Calculated properties

Hf2ZrSnS8 (P1) by SevenNet-l3i5+D3(BJ) (machine-learned potential) => energy relative to the ordered P2 structure -0.022 meV atom⁻¹